Calculated properties

[r2SCAN] orthorhombic As2BiGa4P in Amm2: lowest zone-centre optic mode frequency (negative when imaginary) = 33.73 cm-1, average lattice thermal conductivity at room temperature = 12.69 W/mK, directionally averaged lattice thermal conductivity at room temperature without isotope scattering = 12.86 W/mK
[HSEsol] rhombohedral CsO2Tl in R-3m: calculated E_gap = 2.03 eV
[WC] tetragonal Hf4Nb4NiPd3 in I4mm: density of states N(E) averaged over approximately EF ± 0.4 eV = 0.786 states/eV per atom
[PBEsol] trigonal Pb3Si2Sn3 in P3m1: ΔEf = 0.28 eV atom⁻¹
[PBEsol] Ti2SnN in P63/mmc: intrinsic resistivity at 300 K = 22.9 μΩ cm
[r2SCAN] HT-CoLiO2, uniaxial strain ε = +3.6% along [1-100]: calculated E_gap = 1.75 eV
[r2SCAN] tetragonal AuPdSi2Sr in I-4m2: ab-plane electron-phonon resistivity at room temperature = 25.50 μΩ cm, 300 K lattice-scattering resistivity along c = 15.36 μΩ cm, dimensionless electron–phonon coupling λel-ph = 0.505, electron mean free path at room temperature = 6.611 nm
[PET-OMat-S (machine-learned potential)] hexagonal CeCuGe in P63/mmc, (0001) in-plane biaxial strain of +1.6%: lowest zone-centre optic mode frequency (negative when imaginary) = 47.62 cm-1
[OFR2] rhombohedral C5Si3W2 in R3m: ΔEf = 0.08 eV atom⁻¹
[MN15-L] cubic MgOSr3 in Pm-3m (remark: doubtful): density of states N(E) averaged over approximately EF ± 0.2 eV = 0.823 states/eV per atom
[optB88-vdW] Sr2IrCuN2 in Pmmm: density of states N(E) averaged over approximately EF ± 0.2 eV = 0.293 states/eV per atom
[PBEsol] orthorhombic CGe5Si2 in Cmm2, pressure: 8 GPa: calculated E_gap = 0.00 eV